| Crystal | Space group | Case | Functional | Remark | Result |
|---|---|---|---|---|---|
| orthorhombic AcTa3O9 | Pnma | - | DFT-r2SCAN | - | magnetic moment 0.00 μB per atom |
| rhombohedral CoNi2 | R-3m | (10-11) surface plane | DFT-r2SCAN | - | WF 4.79 eV |
| orthorhombic CsSc16N16 | Cmmm | - | DFT-r2SCAN | - | ΔEf -2.02 eV per atom |
| triclinic Sc3Ge6SbTe12 | P-1 | (-212) surface plane | r2SCAN+rVV10 | - | γ_surf 0.41 J/m² |
| hexagonal Ba3TiSnS7 | P63 | - | r2SCAN+rVV10 | - | ΔEf -1.80 eV per atom |
| Sb18IF53 | P1 | - | DFT-HSE06 | - | calculated Eg^SOC 4.24 eV |
| MnP-type IrSi | Pnma | (001) surface | DFT-r2SCAN | - | γ_surf 2.35 J/m² |
| triclinic CaPm31N31S | P-1 | - | DFT-HSE06 | 4f levels left out | calculated band-gap energy 0.74 eV |